1. rhombohedral La₂Sb₂Te₃ [R-3m]: LDA (remark: without LO-TO splitting) highest optical phonon frequency at Γ 150 cm⁻¹
2. ZrRuCuAl [F-43m]: PBEsol (remark: without LO-TO splitting) highest optical phonon frequency at Γ 272 cm⁻¹
3. trigonal NbTi₂Si₃C₆ [P3m1]: PET-OMat-S (machine-learned potential) (remark: without LO-TO splitting) highest optical phonon frequency at Γ 772 cm⁻¹
4. tetragonal CoPt₄Ni₃ [I4/mmm]: SevenNet-0 (machine-learned potential) (remark: without LO-TO splitting) highest optical phonon frequency at Γ 239 cm⁻¹
5. tetragonal Ag₇Cu [P4/mmm]: MACE-MPA-0 (machine-learned potential) (remark: without LO-TO splitting) highest optical phonon frequency at Γ 171 cm⁻¹
6. monoclinic In₂PbCl₂Br₂ [C2/m]: rVV10 (remark: without LO-TO splitting) highest optical phonon frequency at Γ 192 cm⁻¹
7. rhombohedral Ru₂Al₂Co [R3m]: MACE-MPA-0 (machine-learned potential) (remark: without LO-TO splitting) highest optical phonon frequency at Γ 336 cm⁻¹
8. tetragonal Zr₂PdNi₃In₂ [P-4m2]: PBEsol (remark: without LO-TO splitting) highest optical phonon frequency at Γ 209 cm⁻¹
9. orthorhombic Nb₆AlGa [Amm2]: SevenNet-0 (machine-learned potential) (remark: without LO-TO splitting) highest optical phonon frequency at Γ 274 cm⁻¹
10. triclinic C₁₉H₁₅NO₆S₄ [P-1]: rVV10 (remark: without LO-TO splitting) highest optical phonon frequency at Γ 3122 cm⁻¹
11. monoclinic KHgSe [C2/m]: PBEsol (remark: without LO-TO splitting) highest optical phonon frequency at Γ 150 cm⁻¹
12. AgIn3As2S2 [P-4m2]: r2SCAN (remark: without LO-TO splitting) highest optical phonon frequency at Γ 288 cm⁻¹
13. KLaTe4 [P4/nbm]: PET-OMat-S (machine-learned potential) (remark: without LO-TO splitting) highest optical phonon frequency at Γ 169 cm⁻¹
14. tetragonal W₂CoPt₉ [P4/mmm]: PET-OMat-S (machine-learned potential) (remark: without LO-TO splitting) highest optical phonon frequency at Γ 175 cm⁻¹
15. hexagonal BaTaAs₂ [P6₃/mmc]: SevenNet-l3i5 (machine-learned potential) (remark: without LO-TO splitting) highest optical phonon frequency at Γ 195 cm⁻¹
16. trigonal Hf₄VS₈Te₂ [P3m1]: r2SCAN+rVV10 (remark: without LO-TO splitting) highest optical phonon frequency at Γ 333 cm⁻¹